Relaxed structures from a DFT study of the ligand transfer F* + Al(C2H5)3 → C2H5* + AlF(C2H5)2, which hands C2H5 to a top Al atom (originally bonded to 2 O and 2 F) on amorphous Al2O3 with 7.2 F per nm²

They can include metastable forms and reference structures, such as a clean host or a free molecule. Learned potentials proposed many of the starting structures, and made any amorphous part.

A slab (Al37C6F8H21O53), relaxed in r2SCAN+rVV10 with the first 52 atoms held:
125
Lattice="10.3634 0 0 -0.0736 10.699 0 0 0 30" pbc="T T F"
H 0.559 4.656 6
H 9.607 0.713 6.199
H 5.632 10.403 6.731
O 0.467 5.129 6.829
O 9.748 10.666 6.761
H 9.216 6.821 7.071
O 5.081 10.394 7.52
H 5.85 3.325 7.611
H 1.074 0.032 7.696
O 8.667 6.339 7.703
O 9.895 2.857 7.856
O 7.309 9.059 7.923
O 7.394 1.112 8.008
O 5.21 2.731 8.013
O 2.407 3.369 8.13
Al 9.449 4.684 8.081
Al 1.776 5.05 8.104
O 2.843 6.349 8.106
Al 8.641 10.293 8.097
O 1.708 0.529 8.281
Al 1.059 2.227 8.485
Al 5.694 1.061 8.626
O 7.882 4.029 8.639
O 9.609 8.793 8.656
Al 8.473 2.212 8.85
Al 5.698 9.097 8.78
Al 8.071 7.672 8.858
O 3.776 9.044 9.201
Al 3.864 3.176 9.336
O 0.419 4.942 9.326
O 9.387 0.712 9.424
Al 3.141 7.388 9.432
O 4.031 1.361 9.509
O 6.329 7.542 9.528
Al 2.936 10.63 9.5
O 5.972 10.427 9.972
Al 6.879 4.149 10.114
O 0.801 2.328 10.245
O 5.134 4.168 10.174
Al 10.305 8.272 10.16
O 1.593 7.613 10.329
O 9.011 7.104 10.36
O 7.605 2.534 10.503
O 2.728 4.054 10.619
Al 0.226 0.58 10.739
O 4.096 6.629 10.674
Al 0.954 4.024 10.781
O 1.936 10.629 10.955
O 7.274 5.504 11.122
Al 5.875 6.843 11.183
O 9.971 9.604 11.252
Al 4.009 4.947 11.604
Al 5.933 10.047 11.625
Al 8.881 5.911 11.682
O 10.017 4.519 11.885
Al 1.958 7.319 12.033
Al 8.153 1.867 12.064
O 6.393 8.425 12.222
O 9.827 1.25 12.274
O 2.361 5.72 12.409
O 7.004 0.558 12.477
O 5.282 5.867 12.57
O 4.486 10.563 12.604
O 0.292 7.502 12.676
Al 2.616 10.435 12.688
Al 10.053 9.191 12.923
O 2.83 8.539 12.976
O 7.929 3.148 13.21
O 3.744 3.991 13.317
O 2.463 1.43 13.456
O 8.651 5.908 13.496
O 0.967 10.195 13.507
Al 9.621 4.234 13.734
Al 5.743 0.546 13.762
Al 0.624 1.231 13.771
Al 7.056 8.518 13.976
O 8.818 8.574 13.976
Al 2.367 5.045 14.072
Al 3.563 2.542 14.345
O 0.133 2.827 14.325
Al 5.152 5.869 14.282
Al 10.053 6.926 14.339
O 5.368 2.1 14.401
O 0.623 5.389 14.39
Al 6.967 3.085 14.721
Al 2.832 8.017 14.681
O 3.495 6.377 14.796
O 6.479 7.06 14.772
O 6.427 10.015 14.777
O 6.178 4.651 15.062
Al 7.69 5.696 15.097
F 1.13 7.842 15.15
F 10.122 0.758 15.308
F 2.58 3.736 15.344
O 8.585 4.124 15.378
F 3.582 9.223 15.534
O 7.75 1.745 15.669
Al 9.448 2.457 15.791
F 8.995 6.704 15.823
F 3.349 1.471 15.896
Al 7.177 0.155 16.274
H 0.976 9.914 16.737
F 8.244 9.837 16.908
H 4.61 4.058 17.048
H 4.828 10.503 17.09
H 5.44 1.56 17.232
F 10.079 2.588 17.316
C 5.644 0.51 17.492
Al 3.411 1.193 17.666
C 0.995 10.056 17.818
H 0.406 0.198 18.028
C 4.571 3.901 18.13
H 3.039 9.421 18.154
H 2.471 3.403 18.276
H 0.542 9.168 18.267
C 2.418 10.306 18.338
H 5.551 3.519 18.435
C 3.439 2.946 18.523
H 4.463 4.89 18.585
C 5.943 0.308 18.983
H 6.18 9.98 19.17
H 6.761 0.956 19.301
H 2.389 10.411 19.431
H 5.094 0.515 19.645
H 3.422 2.82 19.611

A slab (Al37C6F8H21O53), relaxed in r2SCAN+rVV10 with the first 52 atoms held:
125
Lattice="10.3634 0 0 -0.0736 10.699 0 0 0 30" pbc="T T F"
H 0.559 4.656 6
H 9.607 0.713 6.199
H 5.632 10.403 6.731
O 0.467 5.129 6.829
O 9.748 10.666 6.761
H 9.216 6.821 7.071
O 5.081 10.394 7.52
H 5.85 3.325 7.611
H 1.074 0.032 7.696
O 8.667 6.339 7.703
O 9.895 2.857 7.856
O 7.309 9.059 7.923
O 7.394 1.112 8.008
O 5.21 2.731 8.013
O 2.407 3.369 8.13
Al 9.449 4.684 8.081
Al 1.776 5.05 8.104
O 2.843 6.349 8.106
Al 8.641 10.293 8.097
O 1.708 0.529 8.281
Al 1.059 2.227 8.485
Al 5.694 1.061 8.626
O 7.882 4.029 8.639
O 9.609 8.793 8.656
Al 8.473 2.212 8.85
Al 5.698 9.097 8.78
Al 8.071 7.672 8.858
O 3.776 9.044 9.201
Al 3.864 3.176 9.336
O 0.419 4.942 9.326
O 9.387 0.712 9.424
Al 3.141 7.388 9.432
O 4.031 1.361 9.509
O 6.329 7.542 9.528
Al 2.936 10.63 9.5
O 5.972 10.427 9.972
Al 6.879 4.149 10.114
O 0.801 2.328 10.245
O 5.134 4.168 10.174
Al 10.305 8.272 10.16
O 1.593 7.613 10.329
O 9.011 7.104 10.36
O 7.605 2.534 10.503
O 2.728 4.054 10.619
Al 0.226 0.58 10.739
O 4.096 6.629 10.674
Al 0.954 4.024 10.781
O 1.936 10.629 10.955
O 7.274 5.504 11.122
Al 5.875 6.843 11.183
O 9.971 9.604 11.252
Al 4.009 4.947 11.604
Al 5.933 10.047 11.625
Al 8.882 5.908 11.682
O 10.017 4.514 11.887
Al 1.954 7.319 12.03
Al 8.154 1.864 12.065
O 6.392 8.426 12.225
O 9.829 1.247 12.28
O 2.36 5.723 12.408
O 7.004 0.557 12.479
O 5.282 5.868 12.57
O 4.485 10.566 12.6
O 0.288 7.498 12.673
Al 2.616 10.435 12.688
Al 10.052 9.189 12.923
O 2.827 8.542 12.962
O 7.934 3.141 13.216
O 3.741 3.991 13.308
O 2.464 1.426 13.468
O 8.652 5.903 13.498
O 0.966 10.191 13.511
Al 9.619 4.224 13.738
Al 5.739 0.544 13.761
Al 0.625 1.223 13.787
Al 7.057 8.521 13.977
O 8.819 8.574 13.978
Al 2.37 5.052 14.07
Al 3.565 2.55 14.34
O 0.124 2.816 14.341
Al 5.158 5.877 14.28
Al 10.056 6.92 14.336
O 5.368 2.1 14.402
O 0.624 5.382 14.388
Al 6.97 3.082 14.727
Al 2.844 8.028 14.669
O 3.501 6.386 14.792
O 6.484 7.063 14.777
O 6.424 10.016 14.779
O 6.18 4.652 15.051
Al 7.693 5.694 15.098
F 1.142 7.837 15.135
F 10.151 0.75 15.348
F 2.591 3.757 15.345
O 8.581 4.118 15.386
F 3.635 9.248 15.466
O 7.74 1.738 15.687
Al 9.444 2.446 15.81
F 9.002 6.701 15.822
F 3.348 1.523 15.911
Al 7.138 0.152 16.289
H 1.144 9.811 16.771
F 8.209 9.851 16.944
H 4.847 4.167 17.051
H 4.74 10.52 17.141
H 5.411 1.561 17.229
F 10.069 2.59 17.337
C 5.591 0.511 17.508
H 2.343 8.832 17.625
Al 3.392 1.373 17.687
C 1.546 9.568 17.756
C 4.826 3.978 18.127
H 2.694 3.666 18.291
H 0.739 9.081 18.311
H 5.775 3.497 18.387
C 2.127 0.122 18.471
C 3.621 3.124 18.523
H 4.828 4.957 18.618
H 1.271 0.785 18.671
C 5.924 0.346 18.996
H 6.129 10.013 19.208
H 6.776 0.97 19.271
H 2.43 10.558 19.469
H 3.599 2.989 19.611
H 5.103 0.608 19.674

A slab (Al37C6F8H21O53), relaxed in r2SCAN+rVV10 with the first 52 atoms held:
125
Lattice="10.3634 0 0 -0.0736 10.699 0 0 0 30" pbc="T T F"
H 0.559 4.656 6
H 9.607 0.713 6.199
H 5.632 10.403 6.731
O 0.467 5.129 6.829
O 9.748 10.666 6.761
H 9.216 6.821 7.071
O 5.081 10.394 7.52
H 5.85 3.325 7.611
H 1.074 0.032 7.696
O 8.667 6.339 7.703
O 9.895 2.857 7.856
O 7.309 9.059 7.923
O 7.394 1.112 8.008
O 5.21 2.731 8.013
O 2.407 3.369 8.13
Al 9.449 4.684 8.081
Al 1.776 5.05 8.104
O 2.843 6.349 8.106
Al 8.641 10.293 8.097
O 1.708 0.529 8.281
Al 1.059 2.227 8.485
Al 5.694 1.061 8.626
O 7.882 4.029 8.639
O 9.609 8.793 8.656
Al 8.473 2.212 8.85
Al 5.698 9.097 8.78
Al 8.071 7.672 8.858
O 3.776 9.044 9.201
Al 3.864 3.176 9.336
O 0.419 4.942 9.326
O 9.387 0.712 9.424
Al 3.141 7.388 9.432
O 4.031 1.361 9.509
O 6.329 7.542 9.528
Al 2.936 10.63 9.5
O 5.972 10.427 9.972
Al 6.879 4.149 10.114
O 0.801 2.328 10.245
O 5.134 4.168 10.174
Al 10.305 8.272 10.16
O 1.593 7.613 10.329
O 9.011 7.104 10.36
O 7.605 2.534 10.503
O 2.728 4.054 10.619
Al 0.226 0.58 10.739
O 4.096 6.629 10.674
Al 0.954 4.024 10.781
O 1.936 10.629 10.955
O 7.274 5.504 11.122
Al 5.875 6.843 11.183
O 9.971 9.604 11.252
Al 4.009 4.947 11.604
Al 5.911 10.079 11.632
Al 8.89 5.898 11.687
O 10.012 4.476 11.903
Al 1.958 7.301 12.023
Al 8.13 1.884 12.076
O 9.818 1.293 12.247
O 6.372 8.441 12.2
O 2.352 5.701 12.406
O 6.975 0.59 12.48
O 5.284 5.872 12.565
O 4.475 10.563 12.648
O 0.286 7.467 12.657
Al 2.6 10.451 12.693
O 2.796 8.542 12.941
Al 10.062 9.164 12.926
O 7.964 3.144 13.278
O 3.778 4.01 13.336
O 2.371 1.491 13.364
O 8.646 5.88 13.498
O 0.955 10.2 13.534
Al 0.545 1.216 13.73
Al 5.732 0.516 13.824
Al 9.601 4.174 13.765
Al 7.054 8.484 13.915
O 8.812 8.511 13.935
Al 2.374 5.035 14.076
O 5.395 2.12 14.328
Al 3.541 2.517 14.317
Al 5.129 5.846 14.274
Al 10.061 6.881 14.321
O 0.611 5.318 14.376
O 0 2.677 14.538
Al 6.893 3.081 14.73
O 6.448 7.073 14.75
Al 2.856 8.034 14.658
O 6.628 10.043 14.734
O 3.481 6.377 14.785
F 9.451 0.293 14.875
O 6.193 4.67 15.059
Al 7.67 5.756 15.1
F 1.146 7.818 15.105
F 2.509 3.69 15.291
F 3.764 9.271 15.282
O 8.61 4.257 15.46
F 3.442 1.389 15.694
Al 7.939 0.103 15.81
O 7.747 1.871 15.794
F 9.001 6.759 15.804
Al 9.333 2.748 16.008
H 1.426 10.271 16.508
H 4.561 3.697 16.915
H 5.956 0.86 17.103
F 8.295 9.843 17.063
H 5.364 9.862 17.123
F 10.056 2.403 17.432
Al 3.466 0.844 17.509
H 2.925 8.381 17.467
C 1.841 10.296 17.531
C 5.326 0.123 17.638
H 1.217 8.21 17.909
C 4.491 3.55 18.001
C 2.095 8.858 18.005
H 1.107 0.028 18.133
H 2.375 3.093 18.098
H 5.454 3.138 18.322
C 3.327 2.62 18.369
H 4.411 4.551 18.44
C 5.829 0.002 19.083
H 2.387 8.835 19.058
H 6.799 10.382 19.153
H 3.287 2.515 19.46
H 5.737 0.95 19.62
H 5.159 9.969 19.636

A slab (Al36C2F7H11O53), relaxed in r2SCAN+rVV10 with the first 52 atoms held:
109
Lattice="10.3634 0 0 -0.0736 10.699 0 0 0 30" pbc="T T F"
H 0.559 4.656 6
H 9.607 0.713 6.199
H 5.632 10.403 6.731
O 0.467 5.129 6.829
O 9.748 10.666 6.761
H 9.216 6.821 7.071
O 5.081 10.394 7.52
H 5.85 3.325 7.611
H 1.074 0.032 7.696
O 8.667 6.339 7.703
O 9.895 2.857 7.856
O 7.309 9.059 7.923
O 7.394 1.112 8.008
O 5.21 2.731 8.013
O 2.407 3.369 8.13
Al 9.449 4.684 8.081
Al 1.776 5.05 8.104
O 2.843 6.349 8.106
Al 8.641 10.293 8.097
O 1.708 0.529 8.281
Al 1.059 2.227 8.485
Al 5.694 1.061 8.626
O 7.882 4.029 8.639
O 9.609 8.793 8.656
Al 8.473 2.212 8.85
Al 5.698 9.097 8.78
Al 8.071 7.672 8.858
O 3.776 9.044 9.201
Al 3.864 3.176 9.336
O 0.419 4.942 9.326
O 9.387 0.712 9.424
Al 3.141 7.388 9.432
O 4.031 1.361 9.509
O 6.329 7.542 9.528
Al 2.936 10.63 9.5
O 5.972 10.427 9.972
Al 6.879 4.149 10.114
O 0.801 2.328 10.245
O 5.134 4.168 10.174
Al 10.305 8.272 10.16
O 1.593 7.613 10.329
O 9.011 7.104 10.36
O 7.605 2.534 10.503
O 2.728 4.054 10.619
Al 0.226 0.58 10.739
O 4.096 6.629 10.674
Al 0.954 4.024 10.781
O 1.936 10.629 10.955
O 7.274 5.504 11.122
Al 5.875 6.843 11.183
O 9.971 9.604 11.252
Al 4.009 4.947 11.604
Al 5.907 10.124 11.65
Al 8.89 5.891 11.677
O 10.036 4.497 11.904
Al 1.991 7.336 12.038
Al 8.094 1.86 12.081
O 9.794 1.277 12.246
O 6.342 8.454 12.196
O 2.369 5.738 12.419
O 6.952 0.589 12.539
O 5.287 5.87 12.578
O 4.434 10.579 12.576
O 0.322 7.495 12.7
Al 2.587 10.455 12.692
Al 10.047 9.175 12.93
O 2.83 8.537 13.043
O 8.031 3.187 13.234
O 3.716 3.945 13.183
O 2.304 1.515 13.278
O 8.699 5.899 13.498
O 0.948 10.197 13.55
Al 0.53 1.219 13.701
Al 9.63 4.155 13.745
Al 5.529 0.525 13.939
Al 7.03 8.545 13.895
O 8.777 8.58 13.932
Al 2.425 4.947 14.033
O 5.474 2.272 14.104
Al 3.626 2.436 14.096
Al 5.189 5.902 14.289
Al 10.141 6.828 14.318
O 0.674 5.251 14.385
O 0.009 2.665 14.542
Al 6.922 3.126 14.639
O 6.49 7.108 14.75
Al 2.868 7.921 14.719
O 3.508 6.261 14.8
O 6.536 10.058 14.764
F 9.492 0.317 14.957
F 3.989 0.733 14.957
O 6.23 4.706 15.063
Al 7.716 5.78 15.082
F 1.154 7.743 15.174
F 2.715 3.475 15.263
O 8.641 4.272 15.446
O 7.692 1.892 15.734
F 3.692 8.904 15.741
Al 7.925 0.106 15.786
F 9.058 6.773 15.795
Al 9.295 2.723 15.974
H 6.443 8.406 17.251
H 8.879 9.12 17.333
F 9.979 2.371 17.423
C 8.073 9.854 17.456
C 6.802 9.151 17.964
H 5.976 9.852 18.108
H 8.445 10.555 18.213
H 6.968 8.644 18.918

A slab (Al37C6F8H21O53), relaxed in r2SCAN+rVV10 with the first 52 atoms held:
125
Lattice="10.3634 0 0 -0.0736 10.699 0 0 0 30" pbc="T T F"
H 0.559 4.656 6
H 9.607 0.713 6.199
H 5.632 10.403 6.731
O 0.467 5.129 6.829
O 9.748 10.666 6.761
H 9.216 6.821 7.071
O 5.081 10.394 7.52
H 5.85 3.325 7.611
H 1.074 0.032 7.696
O 8.667 6.339 7.703
O 9.895 2.857 7.856
O 7.309 9.059 7.923
O 7.394 1.112 8.008
O 5.21 2.731 8.013
O 2.407 3.369 8.13
Al 9.449 4.684 8.081
Al 1.776 5.05 8.104
O 2.843 6.349 8.106
Al 8.641 10.293 8.097
O 1.708 0.529 8.281
Al 1.059 2.227 8.485
Al 5.694 1.061 8.626
O 7.882 4.029 8.639
O 9.609 8.793 8.656
Al 8.473 2.212 8.85
Al 5.698 9.097 8.78
Al 8.071 7.672 8.858
O 3.776 9.044 9.201
Al 3.864 3.176 9.336
O 0.419 4.942 9.326
O 9.387 0.712 9.424
Al 3.141 7.388 9.432
O 4.031 1.361 9.509
O 6.329 7.542 9.528
Al 2.936 10.63 9.5
O 5.972 10.427 9.972
Al 6.879 4.149 10.114
O 0.801 2.328 10.245
O 5.134 4.168 10.174
Al 10.305 8.272 10.16
O 1.593 7.613 10.329
O 9.011 7.104 10.36
O 7.605 2.534 10.503
O 2.728 4.054 10.619
Al 0.226 0.58 10.739
O 4.096 6.629 10.674
Al 0.954 4.024 10.781
O 1.936 10.629 10.955
O 7.274 5.504 11.122
Al 5.875 6.843 11.183
O 9.971 9.604 11.252
Al 4.009 4.947 11.604
Al 5.916 10.087 11.638
Al 8.887 5.885 11.68
O 10.033 4.486 11.904
Al 1.976 7.352 12.047
Al 8.075 1.844 12.077
O 9.793 1.295 12.221
O 6.344 8.446 12.221
O 2.367 5.755 12.426
O 6.949 0.555 12.547
O 4.43 10.577 12.517
O 5.286 5.878 12.577
O 0.314 7.523 12.728
Al 2.6 10.465 12.688
Al 10.037 9.21 12.951
O 2.365 1.577 13.148
O 2.787 8.575 13.065
O 8.006 3.165 13.206
O 3.739 3.962 13.184
O 8.707 5.907 13.495
Al 0.647 1.349 13.555
O 0.894 10.299 13.605
Al 9.592 4.107 13.755
Al 5.519 0.531 13.868
Al 2.435 4.947 14.033
Al 7.023 8.596 13.957
O 8.754 8.702 13.955
Al 3.666 2.453 14.083
O 5.505 2.258 14.168
Al 5.207 5.907 14.29
Al 10.169 6.772 14.32
O 0.676 5.194 14.375
O 10.343 2.602 14.526
Al 6.996 3.119 14.698
Al 2.871 7.919 14.734
F 3.908 0.723 14.85
O 3.518 6.266 14.796
O 6.512 7.11 14.764
O 6.36 10.046 14.829
O 6.221 4.699 15.065
Al 7.721 5.751 15.082
F 2.709 3.449 15.242
F 1.164 7.692 15.164
O 8.59 4.175 15.375
O 7.739 1.8 15.751
F 9.082 6.73 15.784
F 3.666 8.91 15.77
Al 9.368 2.613 16.079
Al 7.013 0.248 16.312
F 10.176 0.973 16.467
F 8.295 9.926 16.823
H 1.433 9.349 16.935
H 4.837 2.43 16.982
H 4.679 10.617 17.372
F 9.78 3.206 17.575
C 5.635 0.501 17.658
Al 9.758 10.519 17.79
C 5.239 1.968 17.889
H 0.546 8.219 17.929
C 0.875 9.263 17.873
H 6.092 2.576 18.205
H 5.975 0.069 18.606
H 4.468 2.071 18.657
H 8.193 1.356 19.029
H 2.7 8.915 19.044
C 1.831 9.578 19.037
H 2.213 10.6 18.979
C 9.001 0.677 19.329
H 9.733 1.333 19.813
H 7.644 9.685 19.895
H 1.338 9.478 20.007
C 8.395 10.346 20.339
H 9.195 9.702 20.715
H 8.003 0.118 21.209

A slab (Al37C6F8H21O53), relaxed in r2SCAN+rVV10 with the first 52 atoms held:
125
Lattice="10.3634 0 0 -0.0736 10.699 0 0 0 30" pbc="T T F"
H 0.559 4.656 6
H 9.607 0.713 6.199
H 5.632 10.403 6.731
O 0.467 5.129 6.829
O 9.748 10.666 6.761
H 9.216 6.821 7.071
O 5.081 10.394 7.52
H 5.85 3.325 7.611
H 1.074 0.032 7.696
O 8.667 6.339 7.703
O 9.895 2.857 7.856
O 7.309 9.059 7.923
O 7.394 1.112 8.008
O 5.21 2.731 8.013
O 2.407 3.369 8.13
Al 9.449 4.684 8.081
Al 1.776 5.05 8.104
O 2.843 6.349 8.106
Al 8.641 10.293 8.097
O 1.708 0.529 8.281
Al 1.059 2.227 8.485
Al 5.694 1.061 8.626
O 7.882 4.029 8.639
O 9.609 8.793 8.656
Al 8.473 2.212 8.85
Al 5.698 9.097 8.78
Al 8.071 7.672 8.858
O 3.776 9.044 9.201
Al 3.864 3.176 9.336
O 0.419 4.942 9.326
O 9.387 0.712 9.424
Al 3.141 7.388 9.432
O 4.031 1.361 9.509
O 6.329 7.542 9.528
Al 2.936 10.63 9.5
O 5.972 10.427 9.972
Al 6.879 4.149 10.114
O 0.801 2.328 10.245
O 5.134 4.168 10.174
Al 10.305 8.272 10.16
O 1.593 7.613 10.329
O 9.011 7.104 10.36
O 7.605 2.534 10.503
O 2.728 4.054 10.619
Al 0.226 0.58 10.739
O 4.096 6.629 10.674
Al 0.954 4.024 10.781
O 1.936 10.629 10.955
O 7.274 5.504 11.122
Al 5.875 6.843 11.183
O 9.971 9.604 11.252
Al 4.009 4.947 11.604
Al 5.912 10.088 11.637
Al 8.887 5.883 11.679
O 10.029 4.479 11.903
Al 1.976 7.353 12.047
Al 8.073 1.842 12.077
O 9.792 1.297 12.22
O 6.337 8.45 12.224
O 2.367 5.756 12.427
O 6.944 0.556 12.546
O 4.428 10.581 12.515
O 5.286 5.878 12.577
O 0.313 7.522 12.728
Al 2.599 10.467 12.69
Al 10.036 9.209 12.952
O 2.357 1.581 13.146
O 2.788 8.576 13.063
O 8.003 3.157 13.213
O 3.741 3.957 13.178
O 8.709 5.909 13.491
Al 0.642 1.347 13.557
O 0.894 10.297 13.608
Al 9.588 4.092 13.758
Al 5.52 0.533 13.867
Al 2.44 4.941 14.03
Al 7.02 8.61 13.96
O 8.746 8.723 13.952
Al 3.664 2.45 14.08
O 5.504 2.257 14.184
Al 5.21 5.914 14.29
Al 10.181 6.752 14.315
O 0.677 5.173 14.368
O 10.327 2.577 14.549
Al 6.996 3.127 14.71
Al 2.879 7.915 14.73
F 3.899 0.714 14.837
O 3.52 6.26 14.794
O 6.513 7.119 14.762
O 6.366 10.064 14.839
O 6.221 4.708 15.067
Al 7.723 5.762 15.076
F 2.708 3.447 15.237
F 1.175 7.67 15.152
O 8.585 4.186 15.368
O 7.731 1.834 15.8
F 9.091 6.736 15.774
F 3.694 8.898 15.756
Al 9.373 2.65 16.114
Al 6.996 0.274 16.328
F 10.13 1.042 16.634
H 1.423 9.473 16.795
H 4.523 2.214 16.893
F 8.28 9.974 16.873
H 4.727 10.453 17.425
F 9.882 3.371 17.524
C 5.598 0.466 17.666
H 0.588 8.198 17.653
C 0.903 9.244 17.731
C 4.998 1.873 17.817
Al 9.764 10.472 17.862
H 5.754 2.618 18.08
H 5.995 0.142 18.635
H 4.229 1.911 18.593
H 2.785 8.774 18.761
C 1.898 9.4 18.895
H 7.647 1.89 18.954
H 2.25 10.431 18.992
C 9.095 0.357 19.568
H 9.121 2.535 19.634
C 8.405 1.719 19.723
H 8.317 10.256 19.845
H 1.445 9.126 19.851
H 9.896 0.275 20.314
H 7.899 1.813 20.688

A slab (Al36C2F7H11O53), relaxed in r2SCAN+rVV10 with the first 52 atoms held:
109
Lattice="10.3634 0 0 -0.0736 10.699 0 0 0 30" pbc="T T F"
H 0.559 4.656 6
H 9.607 0.713 6.199
H 5.632 10.403 6.731
O 0.467 5.129 6.829
O 9.748 10.666 6.761
H 9.216 6.821 7.071
O 5.081 10.394 7.52
H 5.85 3.325 7.611
H 1.074 0.032 7.696
O 8.667 6.339 7.703
O 9.895 2.857 7.856
O 7.309 9.059 7.923
O 7.394 1.112 8.008
O 5.21 2.731 8.013
O 2.407 3.369 8.13
Al 9.449 4.684 8.081
Al 1.776 5.05 8.104
O 2.843 6.349 8.106
Al 8.641 10.293 8.097
O 1.708 0.529 8.281
Al 1.059 2.227 8.485
Al 5.694 1.061 8.626
O 7.882 4.029 8.639
O 9.609 8.793 8.656
Al 8.473 2.212 8.85
Al 5.698 9.097 8.78
Al 8.071 7.672 8.858
O 3.776 9.044 9.201
Al 3.864 3.176 9.336
O 0.419 4.942 9.326
O 9.387 0.712 9.424
Al 3.141 7.388 9.432
O 4.031 1.361 9.509
O 6.329 7.542 9.528
Al 2.936 10.63 9.5
O 5.972 10.427 9.972
Al 6.879 4.149 10.114
O 0.801 2.328 10.245
O 5.134 4.168 10.174
Al 10.305 8.272 10.16
O 1.593 7.613 10.329
O 9.011 7.104 10.36
O 7.605 2.534 10.503
O 2.728 4.054 10.619
Al 0.226 0.58 10.739
O 4.096 6.629 10.674
Al 0.954 4.024 10.781
O 1.936 10.629 10.955
O 7.274 5.504 11.122
Al 5.875 6.843 11.183
O 9.971 9.604 11.252
Al 4.009 4.947 11.604
Al 5.907 10.122 11.649
Al 8.89 5.89 11.677
O 10.036 4.496 11.904
Al 1.991 7.337 12.037
Al 8.094 1.86 12.082
O 9.794 1.277 12.246
O 6.341 8.453 12.197
O 2.369 5.739 12.418
O 6.953 0.588 12.539
O 5.286 5.87 12.578
O 4.434 10.579 12.575
O 0.322 7.495 12.699
Al 2.588 10.454 12.692
Al 10.046 9.175 12.931
O 2.828 8.538 13.044
O 8.03 3.188 13.233
O 3.715 3.945 13.182
O 2.305 1.515 13.277
O 8.699 5.898 13.497
O 0.947 10.198 13.551
Al 0.532 1.22 13.7
Al 9.63 4.153 13.746
Al 5.53 0.525 13.937
Al 7.03 8.546 13.897
O 8.776 8.577 13.93
Al 2.425 4.947 14.032
O 5.473 2.273 14.1
Al 3.626 2.436 14.095
Al 5.189 5.904 14.289
Al 10.14 6.826 14.317
O 0.674 5.25 14.383
O 0.006 2.661 14.544
Al 6.92 3.127 14.637
Al 2.866 7.921 14.72
O 3.507 6.262 14.799
O 6.49 7.109 14.753
O 6.534 10.057 14.765
F 9.485 0.306 14.963
F 3.989 0.732 14.955
O 6.23 4.707 15.062
Al 7.716 5.78 15.081
F 1.153 7.743 15.173
F 2.713 3.475 15.262
O 8.642 4.273 15.446
O 7.689 1.895 15.731
F 3.691 8.902 15.743
Al 7.919 0.111 15.789
F 9.06 6.771 15.794
Al 9.291 2.723 15.976
F 9.972 2.37 17.426
H 8.355 8.897 17.353
C 7.995 9.923 17.497
H 5.881 9.372 17.671
H 8.76 10.416 18.107
C 6.65 9.898 18.244
H 6.346 0.208 18.429
H 6.73 9.407 19.217
